Computed values

## gaseous CH3N(CH3)SiH2GeH3
ωB97X-D3(BJ) results
dipole moment: 1.23 D

## gaseous RuO(CH2CHCHCH2)(CO)2
ωB97X-D3(BJ) results
dipole moment: 4.26 D

## gaseous Ru(MeCp)Cl
ωB97X-D3(BJ) results
dipole moment: 4.54 D

## gaseous Al(GeH3)(CH3)2
ωB97X-D3(BJ) results
dipole moment: 1.67 D

## gaseous Nb(tBu)Cl4, name: (tert-butyl)tetrachloroniobium
ωB97M-V without VV10//ωB97X-D3(BJ) results
dipole moment: 3.31 D

## gaseous Ti(PH2)F3
ωB97X-D3(BJ) results
dipole moment: 0.83 D

## gaseous Ti(N(CH3)2)2(C2H5)Cp
ωB97X-D3(BJ) results
dipole moment: 1.19 D

## gaseous Sc(N(CH3)2)2(SiH3)
ωB97X-D3(BJ) results
dipole moment: 3.83 D

## gaseous MoBrCl3
ωB97X-D3(BJ) results
dipole moment: 0.08 D

## gaseous Ti(N(CH3)2)2CpI
ωB97X-D3(BJ) results
dipole moment: 4.52 D

## gaseous Fe(C9H15O2)3 (C9H15O2 has SMILES CCCCC(C(C)=O)=C(C)[O-]), from the crystal with space group P-1, 2 formula units per primitive cell, hypothetical packing copied from the Co analogue
rev-vdW-DF2 results
dipole moment: 2.10 D
mean Fe-O bond length: 2.011 Å

## gaseous S(OtBu)2, name: bis(tert-butoxo)sulfur
ωB97M-V without VV10//ωB97X-D3(BJ) results
dipole moment: 1.07 D

## gaseous Zr(OH)3Cl
ωB97X-D3(BJ) results
dipole moment: 3.77 D

## gaseous Co(C2H5)Cl2I
ωB97X-D3(BJ) results
remark: spin-contaminated; a ground state's spin is unsure
dipole moment: 3.47 D

## gaseous OsC8H7O2, the monomer of Os2(C5H4Me)2(CO)4, from the crystal with space group P21/c, 2 formula units per primitive cell, hypothetical packing copied from the Ru analogue
rev-vdW-DF2 results
dipole moment: 4.85 D
lowest harmonic wavenumber: 24 cm-1

## gaseous MoO(Si(OH)3)Cl3
ωB97X-D3(BJ) results
remark: a species has a lower, rearranged form
dipole moment: 1.29 D

## gaseous Mo(N(CH3)2)3(NH2)
ωB97X-D3(BJ) results
dipole moment: 0.26 D

## gaseous Lu(C9H19N2)(C5Me5)2 (C9H19N2 has SMILES CCC(=NC(C)C)[N-]C(C)C), from the crystal with space group P21/c, 4 formula units per primitive cell, hypothetical packing copied from the Y analogue
rev-vdW-DF2 results
dipole moment: 1.76 D
mean Lu-N bond length: 2.295 Å
mean Lu-C bond length: 2.636 Å

## gaseous RuOCl4
ωB97X-D3(BJ) results
dipole moment: 1.09 D

## gaseous In(CH3)2(OH)
ωB97X-D3(BJ) results
dipole moment: 2.50 D

## gaseous Ru(hfac)3, from the crystal with space group P21/c, 4 formula units per primitive cell, hypothetical packing copied from the Cr analogue
rev-vdW-DF2 results
dipole moment: 0.16 D
mean Ru-O bond length: 1.993 Å

## gaseous Al(OH)2F
ωB97X-D3(BJ) results
dipole moment: 1.92 D

## gaseous WO2(CH3CH(CH3)O)Cl
ωB97X-D3(BJ) results
dipole moment: 4.50 D

## gaseous Ni(allyl)(hfac), name: (allyl)(hexafluoroacetylacetonato)nickel
ωB97M-V without VV10//ωB97X-D3(BJ) results
dipole moment: 2.87 D